tetragonal O₃PbTi (P4mm, #99), Fᵢ, μi = μi(pure element) for every species by r2SCAN with HSE06 band edges (remark: a lower state may be missing; not checked against measurements) -> defect formation enthalpy with the Fermi energy at midgap -1.11 eV, defect charge state q (EF at midgap) -1 e
polar orthorhombic (Pca21) Hf0.75Zr0.25O2, stress-free, one quasi-random Hf24Zr8O64 cell, single domain, axis 1 the long one and 3 along the polarization as counted from fluorite by HSE06 (remark: not checked against measurements) -> elastic stiffness coefficient c44 (Voigt notation) 98 GPa, elastic stiffness coefficient c55 (Voigt notation) 90 GPa, elastic stiffness coefficient c66 (Voigt notation) 133 GPa